Compound	Symmetry	Theory	B0 [GPa]
Al3 Co4 Ta1	I4/mmm, #139	DFT-r2SCAN	198
Bi1 Ca1 Pt1	F-43m, #216	r2SCAN+rVV10	76
Co2PdAl3	P4/mmm	DFT-r2SCAN	174
B3 Ir1 Nb1	Cmcm, #63	DFT-r2SCAN	317